Simulation summary

| compound | symmetry | case | functional | remark | result | expt. |
|---|---|---|---|---|---|---|
| RuCu3Ti2 | Cmmm, orthorhombic | - | GGA-PBEsol | - | volume 13.1 Å³ per atom | - |
| Cu2Cd3Ca2 | C2/m, monoclinic | -0.8% biaxial strain in the (001) plane | GGA-PBEsol | - | volume 20.9 Å³ per atom | - |
| orthorhombic tridymite (SiO2) | C222_1, orthorhombic | +1% uniaxial strain along [100] | HSE | - | mean electron effective mass 0.55 electron masses | SiO2 (amorphous): electron mass 0.5 m_e (film, tunnelling effective mass, thermally grown thin oxide, Fowler-Nordheim tunnelling) |
| SnInNi3S2 | R-3m, rhombohedral | -1.5% biaxial strain in the (0001) plane | GGA-PBEsol | - | calculated band gap 0.00 eV | - |
| CdSb2 | P-3m1, trigonal | - | GGA-PBEsol | - | formation energy 0.06 eV per atom | - |
| ZnMgCo4Hf2 | Amm2, orthorhombic | - | PET-OMat-S (machine-learned potential) | - | volume 14.0 Å³ per atom | - |
| Y2Ca6O | Fm-3m, cubic | - | PET-OMat-S (machine-learned potential) | - | shear modulus (Hill average) 11.54 GPa; Young's modulus (Hill average) 29.65 GPa; elastic constant C11 31.11 GPa; elastic constant C12 18.93 GPa; elastic constant C44 17.67 GPa; Poisson's ratio (Hill average) 0.285 | - |
| Zn4Cu4ScYSr2 | C2/m, monoclinic | - | PET-OMat-S (machine-learned potential) | - | volume 20.9 Å³ per atom | - |
| CrLi2NaF6 | R-3, rhombohedral | - | SevenNet-l3i5 (machine-learned potential) | - | shear modulus (Hill average) 25.86 GPa; Young's modulus (Hill average) 66.61 GPa; elastic constant C11 86.29 GPa; elastic constant C12 33.02 GPa; elastic constant C13 33.08 GPa; elastic constant C33 100.5 GPa | - |
| C9H5F3MoO3 | P1, triclinic | at 2 GPa | HSE06+D3(BJ) | - | calculated smallest direct gap 4.227 eV | - |
| ZrLiNO | Pmmn, orthorhombic | - | HSE | - | calculated band gap 2.93 eV | - |
| HfBaS3 | R-3, rhombohedral | - | revTPSS | - | formation energy -1.86 eV per atom | - |
| Al6RuRh5 | Cmmm, orthorhombic | - | r²SCAN | - | density 8.168 g/cm³; mean distance to the nearest neighbour 2.565 Å; lattice constant a 4.207 Å; lattice constant b 12.62 Å; lattice constant c 5.953 Å; mean distance from the Ru site to its 14 nearest neighbours 2.742 Å | - |
| VZrSi2O7 | C2, monoclinic | spins ferromagnetic | RS-DDH | - | net magnetic moment 0.27 μB per atom | - |
| CoAlCu10 | P-62m, hexagonal | - | r²SCAN | doubtful | refractive index at 589 nm 1.644 | - |
| Al6AgCu2Co6 | Fmmm, orthorhombic | - | LDA | - | net magnetic moment 0.42 μB per atom | - |
| IrFe3 | P4/mmm, tetragonal | +2.4% biaxial strain in the (001) plane | TM | - | density of states within about 0.2 eV of the Fermi level 0.601 states/eV per atom; mean Fermi velocity 3.560 10⁵ m/s; spin polarisation near the Fermi level -12.39 %; largest spin moment on one atom 2.777 μB; energy relative to the unstrained cell 12.11 meV/atom; mean in-plane stress, positive in tension 6.907 GPa | - |
| Pb7Se3Te4 | R-3m | +1.6% uniaxial strain along [0001] | HSE | - | calculated smallest direct gap 1.043 eV | - |
| YAgRb2F6 | Fm-3m, cubic | on the lattice of Rb2KYF6 | GGA-PBEsol | - | onset of strong absorption (10 per μm) 5.631 eV; reflectance at 589 nm 4.652 %; refractive index at 589 nm 1.550; extinction coefficient at 589 nm 0.000; refractive index at 193 nm 1.850; extinction coefficient at 193 nm 0.221 | - |
| ZnLa2MnO6 | R-3 | - | GGA-PBEsol | - | density 7.073 g/cm³; mean distance to the nearest neighbour 2.008 Å; lattice constant a 5.532 Å; lattice constant c 13.13 Å; mean distance from the Zn site to its 6 nearest neighbours 2.052 Å | - |
| MnCaAsH | P4/nmm, tetragonal | - | GGA-PBEsol | - | elastic constant C13 48.10 GPa; elastic constant C33 81.57 GPa; elastic constant C44 61.97 GPa; largest spin moment on one atom 1.777 μB; magnetocrystalline anisotropy (positive for an easy axis) 0.071 meV/atom; magnetocrystalline anisotropy per volume (positive for an easy axis) 0.776 MJ/m³ | - |
| beta-As2Te3 | R-3m, rhombohedral | +0.8% uniaxial strain along [0001] | LDA | - | energy relative to the unstrained cell 0.238 meV/atom; uniaxial stress, positive in tension 0.326 GPa | - |
| Bi2Ba5OTe | P4/mmm, tetragonal | - | PBEsol+D3(BJ) | - | calculated smallest direct gap 0.385 eV | - |
| Bi2S3 | P31c, trigonal | - | HSE | - | calculated smallest direct gap 1.861 eV; hole mass (harmonic mean over directions) 1.408 m_e | Bi2S3 (Pnma): smallest direct gap 1.7 eV (electrodeposited film) |